Calculated properties

Task: estimate the r²SCAN result for TaW intermetallic (Fd-3m).
Answer: unscreened plasma energy of free electrons 7.86 eV, plasmonic quality −ε1/ε2 at 633 nm 0.03, sunlight absorbed by an opaque piece 36 %, daylight through a 10 nm film 21 % and mean interband ε2 from 800 to 2500 nm 20

Q: What does r²SCAN give for Mg<sub>3</sub>IrIn<sub>3</sub> intermetallic (P6<sub>3</sub>/mmc) (remark: metallic, and in good metals electrons carry most of the heat)?
A: The bulk over shear modulus is 2.22, the longitudinal sound speed is 3.53 km/s, the transverse sound speed is 1.88 km/s, the mean sound speed is 2.10 km/s, the Debye temperature is 227 K and the minimum lattice thermal conductivity is 0.54 W/(m K).

Task: estimate the r²SCAN result for calcium copper silicide (CaCuSi) (I4<sub>1</sub>md).
Answer: states at the Fermi level per eV per atom of its element (Ca 3d) 0.23, states at the Fermi level per eV per atom of its element (Cu 3d) 0.12 and states at the Fermi level per eV per atom of its element (Si 3p) 0.57

Task: estimate the r²SCAN result for HfCoRh<sub>4</sub>Zn<sub>2</sub> intermetallic (P4/mmm).
Answer: energy of formation -0.56 eV per atom

Q: What does r2SCAN shifted to the HSE06 gap give for FrNb(AsO4)2 (C2/m)?
A: The onset of direct absorption at 1 per μm is 4.45 eV, the calculated onset above band gap is 0.22 eV, the onset of direct absorption at 10 per μm is 5.01 eV, the direct absorption at 589 nm is 0.00 per μm and the efficiency of an ideal solar cell 0.5 μm thick by direct absorption is 0.0 %.

Task: estimate the r²SCAN result for ordered Fe<sub>2</sub>NiGe<sub>0.5</sub>Si<sub>0.5</sub> (P-4m2).
Answer: mean Bader basin volume (Fe) 10.7 Å³, mean Bader basin volume (Ni) 11.3 Å³, mean Bader basin volume (Ge) 13.7 Å³ and mean Bader basin volume (Si) 12.4 Å³

Q: What does r2SCAN+rVV10 give for lanthanum yttrium indium telluride (La<sub>2</sub>YIn<sub>3</sub>Te<sub>6</sub>) (C2/m)?
A: The elastic constant (C44) is 27.8 GPa, the elastic constant (C55) is 27.8 GPa, the elastic constant (C66) is 20.0 GPa, the elastic constant (C15) is -12.3 GPa, the elastic constant (C25) is 12.4 GPa and the elastic constant (C35) is 0.1 GPa.

Task: estimate the r2SCAN+rVV10 result for RbLaSiSe4 (P21/m).
Answer: distance to the next valence band 0.16 eV